Within r2SCAN0, SnGeSi6 (Cm) (Cm order with 67% unlike pairs) (remark: doubtful: it includes the strain energy of another functional's geometry) is found to have a relative energy E_rel (reference: P-42m ordering) of -6.627 meV atom⁻¹.